Calculated properties

Crystal	Symmetry	Functional	Energy gain of the most stable altermagnetic configuration over the lowest non-altermagnetic one [meV per magnetic atom]
CrVOI2	P42/mmc	r2SCAN	-0.4
K4Cu4OCl10	C2/c	r2SCAN+U	-0.1
ZnCu$_2$CaO$_4$	P4$_2$/mmc, no. 131	r2SCAN	-47.9
Al$_8$Fe$_4$Sc	I4/mmm, no. 139	r2SCAN	-10.9
MgV2O4	I41/a	r2SCAN+U	-2.5
iron(II) molybdate	P-42$_1$m, no. 113	r2SCAN+U	-10.4
MgMo4O8	C2	r2SCAN+U	-21.7
GeVF$_5$	C2/c, no. 15	r2SCAN+U	-6.8
ReInO$_4$	I4$_1$md, no. 109	r2SCAN	-79.6
Cu$_5$NiMn$_2$	P4/mmm, no. 123	r2SCAN	-3.6
NiTeO$_4$	P2$_1$/c, no. 14	r2SCAN+U	-4.9
CaCu5O6	P42/mmc	r2SCAN+U	-4.8
CoSrAs$_2$O$_7$	P2$_1$/c, no. 14	r2SCAN+U	-0.1
CoY	P6$_3$/mmc, no. 194	r2SCAN	-275.1
Fe$_2$O$_5$As	C2/m, no. 12	r2SCAN+U	-18.9
MoGdO$_5$	P2$_1$/c, no. 14	r2SCAN	-0.9